Formula  Symmetry  Case  Theory  Computed band gap [eV]
MgBe2P2  P-3m1  -1.6% uniaxial strain along [11-20]  DFT (LDA)  0.35